{"compound": "trigonal AlBN2", "space_group": "No. 156", "system": "biaxial ε_∥ = +0.75%, (0001) plane", "method": "PBEsol", "remark": "without LO-TO splitting", "highest optical phonon frequency at Γ [cm^-1]": 1017}
{"compound": "Ga4AlInN6", "space_group": "Cmmm", "system": "+1.6% uniaxial strain along [001], other dimensions held", "method": "HSE06", "remark": "without LO-TO splitting", "highest optical phonon frequency at Γ [cm^-1]": 696}
{"compound": "tetragonal AgMnSi", "space_group": "No. 129", "method": "HSE06", "remark": "doubtful; without LO-TO splitting", "highest optical phonon frequency at Γ [cm^-1]": 315}
{"compound": "orthorhombic Ti5CrMn6", "space_group": "No. 71", "method": "MACE-MPA-0 (machine-learned potential)", "remark": "without LO-TO splitting", "highest optical phonon frequency at Γ [cm^-1]": 282}
{"compound": "orthorhombic TaMoN2", "space_group": "No. 51", "method": "PET-OMAD-S (machine-learned potential)", "remark": "without LO-TO splitting", "highest optical phonon frequency at Γ [cm^-1]": 651}
{"compound": "monoclinic Ta5Au", "space_group": "No. 12", "method": "PET-OMAD-S (machine-learned potential)", "remark": "without LO-TO splitting", "highest optical phonon frequency at Γ [cm^-1]": 172}
{"compound": "FeCoNi4", "space_group": "C2/m", "method": "EAM (force field)", "remark": "without LO-TO splitting", "highest optical phonon frequency at Γ [cm^-1]": 315}
{"compound": "orthorhombic Y2TaN3O", "space_group": "No. 71", "method": "MACE-MPA-0 (machine-learned potential)", "remark": "without LO-TO splitting", "highest optical phonon frequency at Γ [cm^-1]": 797}